Computed values

| Compound | Space group | Case | Functional | Remark | Result |
|---|---|---|---|---|---|
| Si3Ge (P-4m2) with Te on 3.12% of the Ge sites (3.8×10²⁰ cm⁻³) | - | ordered alloy, periodic array of neutral dopants, at the undoped r2SCAN lattice, no spin-orbit coupling | LAK on r²SCAN geometries | not checked against measurements | free-electron density normalized to the dopant density (n/N_dop) 2 |
| amorphous gallium zinc oxide with an atomic Ga:Zn ratio of 1:1 | - | H atom (of a hydroxyl; nearest O at 0.968 and 2.36 Å; its O has Ga at 1.83 Å (which has 4 O), Ga at 2.04 Å (5 O)) at an O vacancy holding two H (charge +2; as one H on metal and a hydroxyl; the missing O was bonded to 2 Ga and 1 Zn; nearest metals Ga at 1.7 Å, Ga at 1.9 Å, Zn at 2.3 Å, Zn at 2.7 Å and Ga at 3.4 Å) | LAK on r²SCAN geometries | such values missed their lab check, which had only other elements; a learned potential made the glass | C_Q(²H) 0.290 MHz; asymmetry parameter of the nuclear quadrupole interaction 0.09 |
| the reaction cyclo[CCCCHCHCH]* → CCHCHCHCC* on Si/Ti-terminated C54-TiSi2(131) (axes a < b < c) | - | - | rev-vdW-DF2 | this method missed its lab check | forward activation barrier from the adsorbed reactant 1.16 eV |
| a free-standing (10-10) film of 6 cation layers cut from wurtzite (P63mc) ZnO | - | 2×1 cell, bare, doped with 1 Be for Zn per 34 Å² cell, dopants in the outermost cation layer | one-shot HSE06 on r²SCAN+rVV10 orbitals and geometries | not checked against measurements; the k-mesh can miss a band edge | ionization energy (IE) on the side nearer the dopant atoms 6.88 eV; energy from the valence band maximum to the vacuum level at the far face 7.01 eV; electron affinity (EA) at the face closest to the dopants 4.41 eV; electron affinity χ on the far side of the film 4.53 eV; calculated band gap (counting any surface states) 2.47 eV |
| A-lanthanum sesquioxide | - | Si at the La position, charge 0, spin 1/2, about Cs symmetry, nucleus: O with 4 La at 2.33 to 2.44 Å, 2.44 Å from the atom with the most spin, mean of 2 alike | r²SCAN on HSE06 geometries | this charge is never the stable one; probably depends on the cell's size | ¹⁷O CQ 0.94 MHz; N↑ − N↓ in the atom's Voronoi cell 0.074 electrons |
| 4H-carborundum | - | Si vacancy neighboring vanadium at the Si position, ground-state structure at each charge state q | r2SCAN | the spin is unsure; not checked against measurements | relaxation volume at charge -1, Fermi level at the top of the valence band 4.6 Å3; defect relaxation volume in charge state -1 at EF = E_CBM 4.2 Å3; formation energy shift per percent of tensile biaxial (001) strain, q = -1, at EF = EV -92 meV/%; strain derivative of the defect formation energy for uniaxial stress along [100] (tensile strain positive), charge state -1, EF at the VBM, minimum over defect orientations -64 meV/%; strain coefficient of the formation energy (tension positive) for uniaxial loading along [100] with free lateral relaxation, most positive over orientations, charge -1, Fermi level at EV -24 meV/% |
| θ-tantalum(III) nitride | No. 187 | migration of the Pt_Ta–V_Ta pair, path: the lowest for long-range travel within one plane | r2SCAN | not checked against measurements | migration energy barrier 3.37 eV; migration volume (positive if pressure raises the barrier) 2.8 Å3; slope of migration energy vs. tensile biaxial strain in the (001) plane -163 meV/%; smallest signed change in migration barrier per unit tensile strain over all orientations, uniaxial stress along [100] -95 meV/%; maximum strain derivative of the migration barrier over orientations, uniaxial stress along [100] (tensile strain positive) 18 meV/% |
| clean Ge(100)-p(2×2) with buckled dimers | - | C atom (bonded to 3 H and N; one of 8 alike) of intact adsorbed Sn(NMe2)4, surface coverage 0.78 nm⁻² | HSE06 ΔSCF on r²SCAN+rVV10 geometries | not checked against measurements; at best metastable, as a reacted form is lower; less sure, as electrons probably drifted into a level that the hole pulls down | ΔBE(C 1s) relative to C bound to 3 H and N in TDMASn vapor 0.14 eV |
| reaction PtCl2(CO)2* + Si* → PtCl(CO)2* + SiCl* on Si-terminated PtSi(011) (axes b < a < c) precovered with 15.8 Si per nm² | - | simulation cell of 1.58 nm² in the surface plane | optB88-vdW//rev-vdW-DF2 | the same calculation in rev-vdW-DF2 missed its lab check on clean surfaces' barriers; the surface itself rearranges; an adsorbed state may be short-lived; the search may have missed a lower arrangement of the layer; a lower path, on which other bonds change too, may exist; the barrier may be too low, as DFT didn't follow the whole path; DFT didn't follow the whole path; further bonds break past the saddle | reaction barrier referenced to the separately adsorbed reactants 1.03 eV |
| amorphous La2Si2O7 | - | reaction La-O + NH3 → La-NH2 + H-O of one molecule with one La-O bond, lowest found in a search over such bonds | r²SCAN+rVV10 | this method missed its lab check on reaction energies; a learned potential made the glass; the search is unsure in glasses with a metal; the attacked bond doesn't fully break | net reaction energy E_rxn (reference: molecule in vacuum and empty glass matrix, negative values favorable) -0.49 eV |
| TaSi2 | P6222 | interstitial B, under 1 bar each of B2H6 and H2, if no compound forms | RPBE on rescaled r²SCAN geometries | not checked against measurements | base-10 logarithm of the solid solubility of boron at 100 °C in atoms per matrix atom -16.3; base-10 logarithm of the solid solubility of boron at 400 °C in atoms per matrix atom -7.0; base-10 logarithm of the solid solubility of boron at 800 °C in atoms per matrix atom -2.6 |
| cubic burnt lime | No. 225 | under (110)[1-10] shear, all other stress components relaxed | HSE06 on r²SCAN geometries | past the first instability in r2SCAN; on a coarse k-mesh that may miss the band edges | Eg at the highest stress reached with r2SCAN 4.65 eV |